Computed values

When N on C's site next to interstitial H in C (Fd-3m) (charge +1, spin 1/2, about C3v symmetry, nucleus: C with 4 C at 1.52 to 1.54 Å, 3.66 Å from the atom with the most spin, mean of 3 alike) is calculated with HSE06, the carbon-13 contact hyperfine coupling is 9.13 MHz, the ¹³C anisotropic hyperfine parameter b (A∥ = a + 2b) is 1.55 MHz, the Voronoi spin population of the atom is 0.011 electrons, the s-orbital spin population in the atom's PAW sphere is 0.001 electrons and the p-projected spin magnetization within the atom's PAW sphere is 0.006 electrons.
When the point defect Fe<sub>Si</sub> in 4H-carborundum (4H polytype, charge +1, spin 3/2, on the hexagonal site of Si, about C3v symmetry, nucleus: C with 3 Si at 1.89 to 1.91 Å and 1 Fe at 1.95 Å, 1.95 Å from the atom with the most spin, mean of 3 alike) is calculated with DD-PBE0 on HSE06 geometries (remark: the ground state is unsure), the carbon-13 contact hyperfine coupling is -6.60 MHz, the ¹³C anisotropic hyperfine parameter b (A∥ = a + 2b) is -3.38 MHz and the Voronoi spin population of the atom is -0.084 electrons.
When C on O's site next to Ge on Si's site in α-quartz SiO2 (P3221) (charge -1, spin 1/2, about C1 symmetry, nucleus: C with 1 Si at 1.76 Å and 1 Ge at 1.82 Å, part of the defect and with the most spin) is calculated with DD-PBE0 on HSE06 geometries, the carbon-13 contact hyperfine coupling is 62.8 MHz, the ¹³C anisotropic hyperfine parameter b (A∥ = a + 2b) is 65.8 MHz and the Voronoi spin population of the atom is 0.829 electrons.